DFT results

transition-state theory on optB88-vdW//r²SCAN+rVV10 gives the reaction O-H* + Hf(NMe2)4 → O-Hf(NMe2)3* + HNMe2 (Hf(NMe2)4 = tetrakis(dimethylamido)hafnium) at a full inhibitor layer of pyrrole (bound by pyrrole + OH* → C4H4N* + H2O; 3.3 per nm²), less one molecule per cell, on a-HfO2 slab with 6.7 surface OH per nm² (1.19 nm² cell, gas at 10 Pa) (remark: not checked against measurements; one patch of a glass that a learned potential made; with estimated vibrations) a k_B T² d ln k_des/dT for the gaseous product at 250 °C of 1.25 eV and a common logarithm of k_des in s⁻¹ for the volatile product at 250 °C of 7.2.
transition-state theory on HSE06-D3(BJ)//r²SCAN+rVV10 predicts that the reaction OH* + nPrCOOH → C4H7O2* + H2O (nPrCOOH = butanoic acid) on amorphous SiO2 with 4.1 OH per nm² (1.45 nm² cell, gas at 10 Pa) (remark: not checked against measurements; one patch of a glass that a learned potential made; the slab has a lower form) has a k_B T² d ln k_des/dT for the gaseous product at 250 °C of 0.54 eV and a common logarithm of k_des in s⁻¹ for the volatile product at 250 °C of 10.4.
transition-state theory on rev-vdW-DF2//r²SCAN+rVV10 gives the reaction [C2H3O2]* + Ru(tmm)(CO)3 → [C2H3O2]Ru(tmm)(CO)2* + CO (Ru(tmm)(CO)3 = tricarbonyl(trimethylenemethane)ruthenium) at a full inhibitor layer of acetic acid (bound by AcOH + OH* → C2H3O2* + H2O; 5.4 per nm²), less one molecule per cell, on a-Al2O3 slab with 7.2 surface OH per nm² (1.11 nm² cell, gas at 10 Pa) (remark: not checked against measurements; one patch of a glass that a learned potential made; the reference layer relaxed to a lower form; the slab has a lower form; with estimated vibrations) a k_B T² d ln k_des/dT for the gaseous product at 250 °C of 0.26 eV and a common logarithm of k_des in s⁻¹ for the volatile product at 250 °C of 12.6.
transition-state theory on rev-vdW-DF2//r²SCAN+rVV10 predicts that the reaction [CH3O3S]* + Ru(tmm)(CO)3 → [CH3O3S]Ru(tmm)(CO)2* + CO (Ru(tmm)(CO)3 = tricarbonyl(trimethylenemethane)ruthenium) at a full inhibitor layer of methanesulfonic acid (bound by MeSO3H + NH2* → CH3SO3* + NH3; 3.4 per nm²) on amorphous Si3N4 with 4.3×10¹⁴ cm⁻² NH2 and 4.3×10¹⁴ cm⁻² NH (1.16 nm² cell, gas at 10 Pa) (remark: not checked against measurements; its edge-sharing tetrahedra may be unusually reactive; one patch of a glass that a learned potential made; the slab has a lower form; with estimated vibrations) has a k_B T² d ln k_des/dT for the gaseous product at 250 °C of 0.10 eV and a common logarithm of k_des in s⁻¹ for the volatile product at 250 °C of 12.6.
transition-state theory on HSE06-D3(BJ)//r²SCAN+rVV10 predicts that the reaction [C4H9S]* + MoO2Cl2 → Cl* + [C4H9S]MoO2Cl at a full inhibitor layer of butanethiol (bound by BuSH + OH* → C4H9S* + H2O; 5.2 per nm²), less one molecule per cell, on a-InGaZnO4 slab with 6.9 surface OH per nm² (1.16 nm² cell, gas at 10 Pa) (remark: not checked against measurements; one patch of a glass that a learned potential made; the separated products may be too high; the slab has a lower form; with estimated vibrations) has a k_B T² d ln k_des/dT for the gaseous product at 400 °C of 0.91 eV and a common logarithm of k_des in s⁻¹ for the volatile product at 400 °C of 11.8.
transition-state theory on r²SCAN+rVV10 gives the reaction [C4H9S]* + Ti(NMe2)4 → NMe2* + [C4H9S]Ti(NMe2)3 (Ti(NMe2)4 = tetrakis(dimethylamido)titanium) at a full inhibitor layer of butanethiol (bound by BuSH + OH* → C4H9S* + H2O; 2.7 per nm²) on a-TiO2 slab with 4.1 surface OH per nm² (1.46 nm² cell, gas at 10 Pa) (remark: not checked against measurements; in the adsorbed product the ligand only bridges to the surface; one patch of a glass that a learned potential made; with estimated vibrations) a k_B T² d ln k_des/dT for the gaseous product at 250 °C of 1.55 eV, a log10 of the pre-exponential factor for product desorption in s⁻¹ at 250 °C of 23.9 and a common logarithm of k_des in s⁻¹ for the volatile product at 250 °C of 9.0.